First-principles data

Compound  Case  Functional  Remark  Intensity-weighted mean harmonic frequency [cm-1]  Vibrational wavenumber in the harmonic approximation with hydrogen exchanged for deuterium [cm-1]
low-cristobalite SiO₂(101) (single-silanol coverage: 4.9 nm⁻²)  band of the rock of CH3 bonded to N (the 2nd highest in wavenumber of 3 such; 3 modes per cell) at the reacting site after the step O-H* + HfCp(NMe2)3 → O-Hf(NMe2)3* + CpH, 1.6 nm² cell  r²SCAN+rVV10  such values missed their lab check in r2SCAN+rVV10; the product may have lower forms  1156  927